DFT results

Q: What does PBEsol give for tetragonal Cs₂MoOF₅ (I4mm) ((001) biaxial strain, ε_∥ = -3.6%, ε_⊥ = 0)?
A: The largest spin moment on one atom is 0.503 μB, the energy relative to the unstrained cell is 6.517 meV/atom and the mean in-plane stress, positive in tension is -1.536 GPa.

Q: What does HSE06 give for AgMnInTe3 (P1) (+1.5% biaxial strain in the (100) plane)?
A: The largest spin moment on one atom is 4.468 μB.